[HSE06 on r²SCAN geometries] low-density non-crystalline InGaZnO₄ (mass density 5.24 g/cm³), O atom (bonded to 1 In, 1 Ga and 1 Zn; 2.14 Å from the defect) at interstitial H (charge +1; as a hydroxyl; nearest metals Ga at 2.4 Å, Zn at 2.5 Å, Ga at 2.7 Å, Ga at 3.4 Å and Zn at 3.5 Å) (remark: such values missed their lab check; a learned potential made the glass): quadrupole coupling C_Q of ¹⁷O = 4.47 MHz